With r2SCAN+SOC, we obtain for the (112̄0) surface of AlPt₂Ba₂ (R3̄m) (t_film = 4.4 Å) a workfunction of 2.08 eV.
With r2SCAN meta-GGA, we obtain for the (100) surface of Mn₂PuSi₂ (I4/mmm) (t_film = 7.6 Å) a workfunction of 3.83 eV.